DFT results

Formula	Space group	Functional	Remark	Formation enthalpy [eV per atom]
Mg₅HfAg₄	P4/mmm	r²SCAN+SOC	doubtful: it includes the strain energy of another functional's geometry	-0.12
Rb₂MgHF₃	Immm	r²SCAN+rVV10	-	-2.64
Na₃FeSiCO₇	P2₁/m	BEEF-vdW	not the ground state; doubtful: it includes the strain energy of another functional's geometry	-1.96
Co₇Pt₃	C2/m	GGA-PBEsol	-	-0.04
Mn₈FeCoPt₆	Fmmm	GGA-PBEsol	not the ground state; doubtful	-0.13
FeCo₂PdB₄	P-1	r²SCAN	doubtful: it includes the strain energy of another functional's geometry	-0.11
GdNi₄In	F-43m	SevenNet-0 (machine-learned potential)	-	-0.39
Zr₂In₃	P4/m	GGA-PBEsol	-	-0.38
Cd2Sn2PAs3	C2	BEEF-vdW	-	-0.11
Ni2CuAl2	R3m	GGA-PBEsol	-	-0.25
In2Ga3PAs4	Imm2	PET-OMat-S+D3(BJ) (machine-learned potential)	-	-0.24
LiSrAs	Pnma	PET-OMAD-S (machine-learned potential)	-	-1.05
Al₄Si₂SeS	I-4	MS-PBEl	-	-0.35
PuOs₂Si₂	I4/mmm	MACE-MPA-0 (machine-learned potential)	-	-0.61
Ta4NbW5	P4/mmm	r²SCAN	-	-0.09
Y₄SnSiS₂	I-4m2	HSE	-	-1.53
Cu4NiAgAl6	I4/mmm	r²SCAN	-	-0.21
Zr₂NiAu₃Al₂	P3m1	BEEF-vdW	-	-0.50
Co2Ni3Ru3Ge2Si6	P1	GGA-PBEsol	-	-0.57
Zr2TiPd2Ni2As4	Pm	PET-OMat-S (machine-learned potential)	-	-0.77
Al₃GaSb₃As	R3m	GGA-PBEsol	-	-0.16
PbGe3Si4C4Sn4	C2	GGA-PBEsol	doubtful: it relaxed to a cell whose proportions differ from the given one's by over 8%	0.43
Co₄NiAl₅	P4/mmm	MACE-MPA-0 (machine-learned potential)	-	-0.62
Ta4TiTl3	Cmmm	GGA-PBEsol	-	0.34